{"formula": "amorphous In-Zn oxide (In:Zn = 1:3)", "case": "mean spectrum of 56 random O atoms, defect-free, 1 eV broadening, energy scale calibrated to ZnO's measured peak", "xc": "r2SCAN with a full core hole", "remark": "not checked against measurements; a learned potential made the glass", "σ_abs at the only O K-edge peak [Mb]": 0.94}